Crystal & Case & Method & Remark & Result \\
\hline
reaction Rh(CH2CHCHCH2)(Cp)* → Rh(Cp)* + CH2CHCHCH2* on Rh(111) precovered with 7.6 CO per nm² & 1.57 nm² cell & RPBE//rev-vdW-DF2 & an adsorbate's ring lies on the surface, and has nearly left its metal; a lower path may have been missed; DFT didn't follow the whole path; the reactant is unbound in this method, so this means little & E$_{a}$ from the adsorbed reactant 1.08 eV \\
loss of one H atom from adsorbed CC(O)CCHO to the Ir(100) surface, leaving CC(O)CCO* and H* & - & optB88-vdW//rev-vdW-DF2 & the same calculation in rev-vdW-DF2 missed its lab check & E$_{a}$ from the adsorbed reactant 1.15 eV \\
reaction MoO2(acac)2* → MoO2(acac)* + acac* on Mo(110) precovered with 4.6 O per nm² & 1.75 nm² cell, acac: acetylacetonate & rev-vdW-DF2 & this method missed its lab check on clean surfaces' barriers; DFT didn't follow the whole path; further bonds break past the saddle & E$_{a}$ from the adsorbed reactant 0.95 eV; apparent activation energy relative to the gas-phase reactant -4.57 eV; E$_{TS}$(covered) − E$_{TS}$(clean), both relative to the gas phase 1.39 eV \\